DFT results

CdRbCs$_2$F$_6$ [Fm$\bar{3}$m] | DFT-r2SCAN | ε″ (interband, 0.5 eV) 0.00 | ε″ (interband, 0.75 eV) 0.00 | ε″ (interband, 1 eV) 0.02 | ε″ (interband, 1.25 eV) 1.3 | ε″ (interband, 1.5 eV) 1.0 | ε″ (interband, 2 eV) 0.51
Zn$_2$ZrHf [P4/mmm] | DFT-r2SCAN | ε″ (interband, 3 eV) 13 | ε″ (interband, 5 eV) 6.8
In$_4$Ba$_3$Ge$_2$ [C2/m] | DFT-r2SCAN | ε″ (interband, 0.5 eV) 19 | ε″ (interband, 0.75 eV) 14 | ε″ (interband, 1 eV) 14 | ε″ (interband, 1.25 eV) 15 | ε″ (interband, 1.5 eV) 16 | ε″ (interband, 2 eV) 17
GaYCa [Pnma] | DFT-r2SCAN | ε″ (interband, 3 eV) 11 | ε″ (interband, 5 eV) 4.9
Ag$_2$Ru$_2$La$_7$ [Cmmm] | DFT-r2SCAN | ε″ (interband, 3 eV) 14 | ε″ (interband, 5 eV) 6.4
MoTa$_3$Zr$_2$ [R$\bar{3}$m] | DFT-r2SCAN | ε″ (interband, 0.5 eV) 97 | ε″ (interband, 0.75 eV) 64 | ε″ (interband, 1 eV) 43 | ε″ (interband, 1.25 eV) 31 | ε″ (interband, 1.5 eV) 28 | ε″ (interband, 2 eV) 29
RuV$_8$ [I4/mmm] | DFT-r2SCAN | ε″ (interband, 0.5 eV) 61 | ε″ (interband, 0.75 eV) 31 | ε″ (interband, 1 eV) 24 | ε″ (interband, 1.25 eV) 24 | ε″ (interband, 1.5 eV) 25 | ε″ (interband, 2 eV) 32
Ag$_2$Ca [Fd$\bar{3}$m] | DFT-r2SCAN | ε″ (interband, 3 eV) 2.2 | ε″ (interband, 5 eV) 4.7
SrPtGaAl2 [I4mm] | DFT-r2SCAN | ε″ (interband, 3 eV) 10 | ε″ (interband, 5 eV) 5.8
PdNi$_3$Mg$_4$ [R$\bar{3}$m] | DFT-r2SCAN | ε″ (interband, 3 eV) 12 | ε″ (interband, 5 eV) 3.4
Sc4Ir2Zn [R-3m] | DFT-r2SCAN | ε″ (interband, 0.5 eV) 39 | ε″ (interband, 0.75 eV) 29 | ε″ (interband, 1 eV) 21 | ε″ (interband, 1.25 eV) 20 | ε″ (interband, 1.5 eV) 17 | ε″ (interband, 2 eV) 15
TiAl3C3 [P63/mmc] | DFT-r2SCAN | ε″ (interband, 3 eV) 4.3 | ε″ (interband, 5 eV) 8.9